Computed values

Sr<sub>3</sub>HfSnO<sub>7</sub> (space group I4mm)
functional: PBEsol
m<sub>e</sub>*: 0.43 m₀

ordered Sn<sub>1.5</sub>Si<sub>1.5</sub>N<sub>4</sub> (space group Pm), -1.2% isotropic strain within the (010) plane
functional: LDA
m<sub>e</sub>*: 0.33 m₀

GeSi3C4 (space group P3m1), +1.5% uniaxial strain along [0001], other dimensions held
functional: PBEsol
m<sub>e</sub>*: 0.35 m₀

GeSi<sub>2</sub>O<sub>6</sub> (space group C2), -2% isotropic strain within the (001) plane
functional: PBE
m<sub>e</sub>*: 0.54 m₀

CaCu<sub>2</sub>O<sub>4</sub> (space group I4<sub>1</sub>/a), -4.5% isotropic strain within the (001) plane
functional: PBEsol
m<sub>e</sub>*: 2.29 m₀

rhombohedral barium titanate
functional: PBEsol
m<sub>e</sub>*: 1.02 m₀
lab value: BaTiO3 (P4mm): electron mass = 6.5 m_e (n-type)

ilmenite magnesium metastannate
functional: PBE
m<sub>e</sub>*: 0.30 m₀

WMoSSe<sub>3</sub> (space group P3m1), +1% [11-20] uniaxial strain
functional: PBE+D3(BJ)
remark: doubtful
m<sub>e</sub>*: 0.55 m₀